First-principles data

gaseous MnO2F, name: fluorodioxomanganese by ωB97M-V//ωB97X-D3(BJ) (remark: not checked against measurements; unsure, as CCSD(T) disagrees; the double hybrid and the other functionals disagree; a ground state's spin is unsure) → adiabatic electron affinity 3.48 eV
gaseous AlH2(nBu), name: butyldihydridoaluminium by ωB97M-V//ωB97X-D3(BJ) (remark: not checked against measurements) → adiabatic electron affinity 0.09 eV, anion vertical detachment energy 0.79 eV
gaseous Zr(iPr)(OMe)3, name: isopropyltrimethoxozirconium by PBE0-D3(BJ)//ωB97X-D3(BJ) (remark: not checked against measurements; the ion is at best metastable) → adiabatic electron affinity -0.38 eV, anion vertical detachment energy 0.69 eV
gaseous Se(NHMe)2, name: bis(methylamido)selenium by ωB97M-V//ωB97X-D3(BJ) (remark: not checked against measurements; the ion is at best metastable) → adiabatic electron affinity (the anion is in loosely held pieces) -0.24 eV, anion vertical detachment energy (the anion is in loosely held pieces) 2.09 eV
gaseous Co(iPr-amd), name: (N,N'-diisopropylacetamidinato)cobalt by PBE0-D3(BJ)//ωB97X-D3(BJ) (remark: not checked against measurements; a ground state's spin is unsure) → adiabatic electron affinity 0.50 eV, anion vertical detachment energy 0.65 eV
gaseous ZnEt(NMe3), name: ethyl(trimethylamine)zinc by ωB97M-V//ωB97X-D3(BJ) (remark: not checked against measurements) → adiabatic electron affinity (the anion is in loosely held pieces) 0.59 eV
gaseous HfCl(NH2)3, name: triamidochlorohafnium by ωB97M-V//ωB97X-D3(BJ) (remark: not checked against measurements; the ion is at best metastable; a dipole-bound anion wouldn't show in this basis) → adiabatic electron affinity -0.37 eV
gaseous BF2(thf), name: difluoro(tetrahydrofuran)boron by ωB97M-V//ωB97X-D3(BJ) (remark: not checked against measurements) → adiabatic electron affinity (the anion is in loosely held pieces) 1.04 eV
gaseous TiCl3(AsH3), name: (arsine)trichlorotitanium by ωB97M-V//ωB97X-D3(BJ) (remark: not checked against measurements) → adiabatic electron affinity 2.04 eV
gaseous ZrF2(OH)2, name: difluorodihydroxozirconium by PBE0-D3(BJ)//ωB97X-D3(BJ) (remark: not checked against measurements; the ion is at best metastable; a dipole-bound anion wouldn't show in this basis) → adiabatic electron affinity -0.08 eV
gaseous Ru(EtCp)(dmpd), name: (2,4-dimethylpentadienyl)(ethylcyclopentadienyl)ruthenium (DER) by ωB97M-V//ωB97X-D3(BJ) (remark: not checked against measurements; the ion is at best metastable) → adiabatic electron affinity (the anion is rearranged) -0.53 eV, anion vertical detachment energy (the anion is rearranged) 1.10 eV
gaseous AlH2Et, name: ethyldihydridoaluminium by ωB97M-V//ωB97X-D3(BJ) (remark: not checked against measurements) → adiabatic electron affinity 0.11 eV, anion vertical detachment energy 0.76 eV
gaseous Hf(NEt2)2, name: bis(diethylamido)hafnium by PBE0-D3(BJ)//ωB97X-D3(BJ) (remark: not checked against measurements; more diffuse functions might bind the anion more) → adiabatic electron affinity 0.18 eV, anion vertical detachment energy 0.27 eV
gaseous Si(nPr), name: propylsilicon by ωB97M-V//ωB97X-D3(BJ) → adiabatic electron affinity 0.76 eV
gaseous AlH2Me, name: dihydrido(methyl)aluminium by B2GP-PLYP-D3(BJ)//ωB97X-D3(BJ) (remark: not checked against measurements) → adiabatic electron affinity 0.09 eV, anion vertical detachment energy 0.75 eV
gaseous SiH3CHSiH3 by ωB97M-V//ωB97X-D3(BJ) (remark: not checked against measurements) → adiabatic electron affinity 1.85 eV
gaseous NEtMe, name: ethylmethylaminyl radical by r2SCAN-D4//ωB97X-D3(BJ) (remark: this method's mean absolute error is over its lab check's limit) → adiabatic electron affinity 0.50 eV
gaseous (CH3)3CNCHCHNC(CH2)(CH3)2 by ωB97M-V//ωB97X-D3(BJ) (remark: not checked against measurements) → adiabatic electron affinity (the anion is rearranged) 1.86 eV
gaseous ZrHCl2, name: dichlorohydridozirconium by PBE0-D3(BJ)//ωB97X-D3(BJ) (remark: not checked against measurements; a ground state's spin is unsure) → adiabatic electron affinity 1.33 eV, anion vertical detachment energy 1.52 eV
gaseous CH3C(O)CHC(CH2)OH by ωB97M-V//ωB97X-D3(BJ) (remark: not checked against measurements) → adiabatic electron affinity 2.06 eV
gaseous Mo(acac)2, name: bis(acetylacetonato)molybdenum by PBE0-D3(BJ)//ωB97X-D3(BJ) (remark: not checked against measurements; a ground state's spin is unsure) → adiabatic electron affinity (the anion is rearranged) 0.57 eV, anion vertical detachment energy (the anion is rearranged) 1.58 eV
gaseous SnH3(NiPr2), name: (diisopropylamido)trihydridotin by PBE0-D3(BJ)//ωB97X-D3(BJ) (remark: not checked against measurements; the ion is at best metastable) → adiabatic electron affinity -0.19 eV, anion vertical detachment energy 1.19 eV
gaseous BCl2(NEtMe), name: dichloro(ethylmethylamino)borane by PBE0-D3(BJ)//ωB97X-D3(BJ) (remark: not checked against measurements; the ion is at best metastable; a dipole-bound anion wouldn't show in this basis) → adiabatic electron affinity -0.60 eV
gaseous Al(CH2Ph)Cl2, name: (benzyl)dichloroaluminium by PBE0-D3(BJ)//ωB97X-D3(BJ) (remark: not checked against measurements) → adiabatic electron affinity 1.15 eV, anion vertical detachment energy 2.25 eV
gaseous AlCl2(dmae), name: dichloro(2-dimethylaminoethoxo)aluminium by B2GP-PLYP-D3(BJ)//ωB97X-D3(BJ) (remark: not checked against measurements; the ion is at best metastable; a dipole-bound anion wouldn't show in this basis) → adiabatic electron affinity -0.50 eV
gaseous Zn(iPr)2, name: diisopropylzinc by B2GP-PLYP-D3(BJ)//ωB97X-D3(BJ) (remark: not checked against measurements; the ion is at best metastable) → adiabatic electron affinity -0.39 eV, anion vertical detachment energy 0.26 eV
gaseous InH2(SMe2), name: (dimethyl sulfide)dihydridoindium by ωB97M-V//ωB97X-D3(BJ) (remark: not checked against measurements) → adiabatic electron affinity 1.10 eV
gaseous SnMe3Ph, name: trimethyl(phenyl)tin by r2SCAN-D4//ωB97X-D3(BJ) (remark: not checked against measurements; the ion is at best metastable) → adiabatic electron affinity -0.38 eV, anion vertical detachment energy 0.78 eV
gaseous IrMe(CO), name: carbonyl(methyl)iridium by B2GP-PLYP-D3(BJ)//ωB97X-D3(BJ) (remark: not checked against measurements; includes a large, rough spin-orbit shift) → adiabatic electron affinity 2.14 eV
gaseous SnCl(NEt2), name: chloro(diethylamido)tin by ωB97M-V//ωB97X-D3(BJ) (remark: not checked against measurements) → adiabatic electron affinity 0.90 eV
gaseous Al(iPr)3, name: triisopropylaluminium by PBE0-D3(BJ)//ωB97X-D3(BJ) (remark: not checked against measurements) → adiabatic electron affinity 0.30 eV, anion vertical detachment energy 0.96 eV
gaseous SiF2BrI, name: bromodifluoroiodosilane by CCSD(T)//ωB97X-D3(BJ) (remark: not checked against measurements) → adiabatic electron affinity 1.07 eV, anion vertical detachment energy 2.67 eV